Computed values

Calculations on CrB-type scandium monosilicide with PET-OMAD-S (machine-learned potential) yield a bulk modulus of 103 GPa.
Calculations on AgNi2Sn (Fm-3m, No. 225) with LDA yield a bulk modulus of 176 GPa.